Calculated properties

According to PBEsol, RhSn4 (space group P3121) (at 1.5 GPa) has a calculated VBM–CBM gap of 0.00 eV.